[scalar-relativistic ωB97M-V] isolated neutral Si–Y diatomic system, lowest electronic state found, relative to the separated-atom limit (remark: not checked against measurements): interatomic potential energy U(r) at r = 0.5 Å = 1102.8 eV, interatomic potential energy U(r) at r = 0.6 Å = 618.7 eV, interatomic potential energy U(r) at r = 0.7 Å = 377.5 eV, interatomic potential energy U(r) at r = 0.8 Å = 247.6 eV, interatomic potential energy U(r) at r = 0.9 Å = 168.1 eV, interatomic potential energy U(r) at r = 1 Å = 113.3 eV
[ωB97M-V//ωB97X-D3(BJ)] gaseous ZrHCl2, name: dichlorohydridozirconium (remark: not checked against measurements): vertical ionization potential = 8.01 eV, adiabatic ionization potential = 7.66 eV
[r²SCAN+rVV10] initially bare monoclinic ZrO2 (-111) surface after exchanging 3.0 O nm⁻² for 2 F apiece, 1.33 nm² supercell: mean Bader charge before modification of surface Zr bonded to 1 F of the added atoms = 2.65 e, mean net atomic charge (Bader) after modification, surface Zr with 1 added F neighbours = 2.70 e, initial mean bond distance to back-bonded O neighbors, intact bonds, for surface Zr that takes up 1 added F = 2.181 Å, dbb(Zr–O), mean over intact back bonds, after modification, surface Zr bonded to 1 added F = 2.164 Å
[r²SCAN+rVV10] SiMe4 adsorbed on 4H-SiC(0001), with one OH on each top Si atom, coverage 1.02 per nm², intact (remark: not checked against measurements; an idealized termination): E_slab+ads − E_slab − E_ads,free = -0.35 eV
[DD-RSH-CAM] zinc-blende aluminum arsenide, Sn_As: shortest Sn–Al bond length, q = +2 = 2.62 Å, displacement of Sn from the lattice site in charge state +2 = 0.19 Å, shortest Sn–Al bond length, q = +1 = 2.58 Å, displacement of Sn from the lattice site in charge state +1 = 0.18 Å, shortest Sn–Al bond length, q = 0 = 2.57 Å, displacement of Sn from the lattice site in charge state 0 = 0.08 Å
[LDA on r²SCAN+rVV10 geometries] N(O) substitutional point defect at the 180° domain wall with (100) wall plane in FE orthorhombic Pca2_1 HfO2, tetragonal mode preserved across the wall, polar layers in registry, charge state -1, defect at (0.25, 0.75, 0.25) in the nonpolar parent cell, 3-fold coordinated O site, one defect per 51 Å² of wall, wall motion with O remaining inside its cation tetrahedron (remark: not checked against measurements; the fixed cell favours places midway through a step; depends on the cell's width; uncorrected for its images' field, which can attract the wall): energy barrier for the DW to step through the point defect, easy direction of motion = 0.233 eV, barrier to the wall stepping through the defect in the less favourable direction = 0.389 eV, ΔE_barrier for the DW to pass the defect, overall, easier direction = 0.397 eV, highest overall energy barrier for domain-wall motion past the defect in the harder direction = 0.414 eV
[r²SCAN on r²SCAN+rVV10 geometries] am-InGaZnO4 with a surface OH concentration of 6.9 per nm², surface O atom (bonded to Zn and Ga, and to O of the adsorbate; 0.5 Å below the adsorbate-free surface's top heavy atom) beside adsorbed atomic O, surface coverage 0.86 nm⁻² (remark: one small patch, and a learned potential made the glass; the surface is metastable, as it has a lower form; a bond of the surface opens): O Bader charge (ground state) = -0.71 e, O Bader charge (core-hole state, incl. hole charge) = -0.42 e
[HSE06 + Boltzmann transport with a constant mean free path] Pd8In2Se [P4/mmm], r2SCAN structure (remark: the same calculation in r2SCAN missed its lab check): Hall carrier concentration nH at 295 K (from the magnitude of the mean RH) = 1.42 ×10²² cm⁻³, Hall mobility at 295 K normalized to a 1 nm mean free path = 1.67 cm2/V·s
[r²SCAN+rVV10] ZnO (wurtzite), Mg content 16.7% of cation sites, 0 GPa, Zn40Mg8O48 quasirandom supercell, single configuration: cell volume divided by the number of cation sites = 23.42 Å3, ratio of the c to the a lattice parameter = 1.603, average internal parameter u = 0.3812
[HSE06-D3//r²SCAN+rVV10] SiH2I2 on clean Si(100)-p(2×2) with buckled dimers, coverage 0.85 per nm², reacted: split into SiH2I (on Si) and I (on Si), 1 I-Si bond opened (remark: the same calculation in r2SCAN+rVV10 missed its lab check; other products may be lower): energy change on reactive adsorption of the gas-phase molecule (negative if exothermic) = -3.33 eV
[harmonic transition-state theory on RPBE//rev-vdW-DF2] the reaction Rh(CH2CHCH2)3* → Rh(CH2CHCH2)2(CH2CHCH)* + H* on Rh(111) precovered with 5.1 O per nm², 1.57 nm² cell (remark: may be too fast, as any rise to the separated fragments isn't counted; the reactant is unbound in this method, so this means little): log₁₀ of the forward rate constant kf (s⁻¹) at 200 °C = 2.9, log₁₀ of the forward rate constant kf (s⁻¹) at 300 °C = 4.7, log₁₀ of the forward rate constant kf (s⁻¹) at 400 °C = 5.9
[r2SCAN] amorphous Ga-Zn oxide (Ga:Zn = 5:1), O atom (bonded to 3 Ga; 3.16 Å from the defect) (the higher in shift of 2 such) at interstitial H (charge +1; as a hydroxyl; nearest metals Ga at 2.5 Å, Ga at 2.5 Å, Zn at 2.6 Å, Zn at 2.9 Å and Ga at 3.1 Å) (remark: not checked against measurements; a learned potential made the glass; without the cell's charged background, about 0.2 eV higher per unit of positive charge; with the core hole its sign may differ): initial-state ΔBE(O 1s) vs. the O mean in the defect-free film = 0.27 eV, O 1s BE shift (initial state only, same atom, defective minus pristine) = 0.23 eV